r2SCAN+rVV10 predicts that cubic Sr₃SbCl₃ (space group Pm3̄m) has a calculated bandgap of 1.9 eV.

HSE predicts that monoclinic CrSnF₄ (chromium tin fluoride) (space group C2/c) has a calculated bandgap of 2.9 eV.

r²SCAN gives orthorhombic Er-Mn compound ErMn₂ (space group Cmcm) (remark: 4f levels left out) a calculated bandgap of 0.0 eV.

r²SCAN gives tetragonal CaCoNiB₂ (calcium cobalt nickel boride) (space group I4̄m2) a calculated bandgap of 0.0 eV.

HSE gives monoclinic Rb₂Mg₂S₃ (rubidium magnesium sulfide) (space group C2/m) a calculated bandgap of 3.4 eV.

r²SCAN predicts that hexagonal CaLaPd₂Pt₆B₂ (space group P6/mmm) has a calculated bandgap of 0.0 eV.

HSE predicts that orthorhombic MnIn₂Br₄ (manganese indium bromide) (space group Fddd) has a calculated bandgap of 3.4 eV.

r2SCAN+rVV10 predicts that monoclinic NH₄ZrF₅·H₂O (space group P2₁/c) has a calculated bandgap of 6.6 eV.

r²SCAN predicts that trigonal BaAl₂Si₂O₈ (barium aluminosilicate) (space group P3̄m1) has a calculated bandgap of 4.9 eV.

HSE gives Te (space group Pm-3m) a calculated bandgap of 0.0 eV. Measurements on Te (helical chains) find a band gap of 0.33 eV.

HSE gives Ca5V3O12F (space group P-1) a calculated bandgap of 5.5 eV.

HSE gives trigonal NaTlCdCl₆ (sodium thallium cadmium chloride) (space group P3̄1c) a calculated bandgap of 3.6 eV.

HSE gives Co6OF11 (space group Amm2) a calculated bandgap of 2.7 eV.

HSE predicts that orthorhombic K₂SnTe₃ (potassium tin telluride) (space group Cmce) has a calculated bandgap of 1.6 eV.

HSE gives rhombohedral Na₄GaRh₃S₈ (sodium gallium rhodium sulfide) (space group R3̄m) a calculated bandgap of 2.1 eV.

r²SCAN predicts that Y2Ru3Cu (space group R-3m) has a calculated bandgap of 0.0 eV.